Q: What does DFT (r2SCAN) give for Al5Ga (Cmmm)?
A: The formation energy is 0.0 eV/atom.

Task: estimate the DFT-PBEsol result for As1 S1 Zn1 (Pmn2<sub>1</sub>).
Answer: formation energy -0.2 eV/atom

Task: estimate the DFT (r2SCAN) result for GdCo2IrPt2 (Imma) (remark: doubtful).
Answer: formation energy -0.4 eV/atom

Q: What does mBEEF give for WMo2Si6 (C222)?
A: The formation energy is -0.3 eV/atom.

Task: estimate the DFT (LDA) result for Al2 Bi1 Sb1 (I-42d) (remark: doubtful: it includes the strain energy of another functional's geometry).
Answer: formation energy 0.0 eV/atom

Task: estimate the DFT (r2SCAN) result for Fe6 Ge2 La3 Si1 (C2/m).
Answer: formation energy -0.2 eV/atom

Task: estimate the WC result for Cd1 Mg3 Se6 Zn2 (P3m1).
Answer: formation energy -0.9 eV/atom

Task: estimate the optB86b-vdW result for Ga2 Sc1 (Cmcm) (remark: doubtful: it includes the strain energy of another functional's geometry).
Answer: formation energy -0.5 eV/atom

Task: estimate the PBEsol+D3 result for Au3 Bi1 H3 La3 P1 Sb1 (R3).
Answer: formation energy -0.8 eV/atom

Q: What does DFT (r2SCAN) give for Ta3In (Cmmm)?
A: The formation energy is 0.1 eV/atom.

Task: estimate the PET-OMat-S (machine-learned potential) result for Al3 As5 In2 (R3m).
Answer: formation energy -0.4 eV/atom

Task: estimate the MS2 result for Bi1 Rb1 Se2 (R-3m) (remark: doubtful: it includes the strain energy of another functional's geometry).
Answer: formation energy -0.8 eV/atom

Q: What does MACE-MPA-0 (machine-learned potential) give for CoRh (Amm2)?
A: The formation energy is 0.1 eV/atom.

Task: estimate the r²SCAN+SOC result for Y5LiS8 (I-4).
Answer: formation energy -2.3 eV/atom

Q: What does mBEEF give for Hf2 Hg1 Ti1 (P4/mmm)?
A: The formation energy is -0.1 eV/atom.

Task: estimate the DFT (r2SCAN) result for N2 Nb1 Ti1 (Pmma).
Answer: formation energy -1.6 eV/atom

Task: estimate the WC result for Li1 Na1 Se1 (F-43m).
Answer: formation energy -1.1 eV/atom

Task: estimate the r²SCAN+D3(BJ) result for Nb1 O4 Tl1 (P2/c).
Answer: formation energy -2.1 eV/atom

Q: What does DFT-PBEsol give for Ga2 Ni2 Sn1 (P-3m1)?
A: The formation energy is -0.3 eV/atom.

Task: estimate the DFT (r2SCAN) result for Zr3RhGa5 (P-62m).
Answer: formation energy -0.8 eV/atom

Task: estimate the r²SCAN+D3(BJ) result for Zr2SSeTe2 (P3m1).
Answer: formation energy -1.4 eV/atom

Q: What does GAM give for Bi1 S2 Sb1 Te1 (Cm) (remark: doubtful: it includes the strain energy of another functional's geometry)?
A: The formation energy is -0.1 eV/atom.

Q: What does DFT-PBEsol give for Cs3 Cu2 P2 Rb1 (Pm)?
A: The formation energy is -0.3 eV/atom.

Task: estimate the LAK result for C2 Ta2 V1 W1 (Pm) (remark: doubtful: it includes the strain energy of another functional's geometry).
Answer: formation energy -0.5 eV/atom

Q: What does hybrid DFT (HSE06) give for Mg4Pd2GaAl (P-6m2) (remark: doubtful: it includes the strain energy of another functional's geometry)?
A: The formation energy is -0.6 eV/atom.

Q: What does WC give for Ba3 Nb1 Se9 Sr1 Ta1 (P3m1) (remark: doubtful: it includes the strain energy of another functional's geometry)?
A: The formation energy is -1.3 eV/atom.

Q: What does PET-OMat-S (machine-learned potential) give for Al1 Co1 Mn1 Ru1 (F-43m)?
A: The formation energy is -0.4 eV/atom.

Q: What does vdW-DF-cx give for Hf1 Ni1 Ti2 (P4/mmm)?
A: The formation energy is -0.2 eV/atom.

Q: What does DFT-PBEsol give for Ba3 Bi2 (P-3m1)?
A: The formation energy is -0.9 eV/atom.

Experimentally, Mg2C3 (Pnnm) has a formation enthalpy of 79.5 kJ/mol (298 K).
Task: estimate the DFT (r2SCAN) result for Mg<sub>2</sub>C<sub>3</sub> (magnesium sesquicarbide) (Pnnm).
Answer: formation energy 0.0 eV/atom

Q: What does PET-OMat-S (machine-learned potential) give for Mo1 Pb2 (I4/mcm)?
A: The formation energy is 0.4 eV/atom.

Task: estimate the PET-OMat-S (machine-learned potential) result for Ag3 Au1 La2 (Pmm2).
Answer: formation energy -0.5 eV/atom